Simulation summary

According to r2SCAN+rVV10, Hf2N2Se (space group Immm) has an ε(0) of 25.0.